With HSE06, we obtain for a Fe atom occupying an Al lattice site (FeAl) in wurtzite aluminum nitride (charge -1, spin 2, about Cs symmetry, nucleus: Al with 4 N at 1.86 to 1.90 Å, 3.05 Å from the atom with the most spin) (remark: the isotropic part lacks core polarization) a principal ²⁷Al hyperfine coupling of smallest magnitude of 2.20 MHz, a principal ²⁷Al hyperfine coupling of second-largest magnitude of 2.56 MHz and a largest-magnitude principal value of the ²⁷Al hyperfine tensor of 4.48 MHz.